DFT results

formula, case, functional, remark, result
low-density a-InGaZnO4 (ρ = 5.53 g/cm³), "Ga atom (bonded to 5 O; 3.69 Å from the defect) at an O vacancy (charge +2; the missing O was bonded to 2 In and 1 Ga; nearest metals In at 2.1 Å, In at 2.5 Å, Ga at 2.6 Å, Ga at 3.2 Å and Zn at 3.6 Å)", HSE06 on r²SCAN geometries, such values missed their lab check; a learned potential made the glass; includes a lasting rearrangement of the glass, C_Q (e²qQ/h) of ⁷¹Ga 11.4 MHz
a-InGaZnO (In:Ga:Zn = 1:3:2), "Ga atom (bonded to 4 O; 3.43 Å from the defect) at an O vacancy (charge +2; the missing O was bonded to 2 Ga and 1 Zn; nearest metals Ga at 2.3 Å, Zn at 2.7 Å, Ga at 3.2 Å, Ga at 3.4 Å and Zn at 3.5 Å)", DFT-r2SCAN, "such values missed their lab check; a learned potential made the glass; the sign means little, as η is near 1", C_Q (e²qQ/h) of ⁷¹Ga -9.2 MHz; electric-field-gradient (EFG) asymmetry η 0.98
a-Ga2O3, "Ga atom (bonded to 5 O; 2.94 Å from the defect) at an O vacancy holding one H (charge -1; as H on metal; the missing O was bonded to 3 Ga; nearest metals Ga at 1.5 Å, Ga at 1.7 Å, Ga at 2.2 Å, Ga at 2.9 Å and Ga at 3.4 Å)", LAK on r²SCAN geometries, "such values missed their lab check; a learned potential made the glass; metals trap two of the electrons, and in HSE06 such forms are almost never as stable as charge +1; includes a lasting rearrangement of the glass", C_Q (e²qQ/h) of ⁷¹Ga 15.8 MHz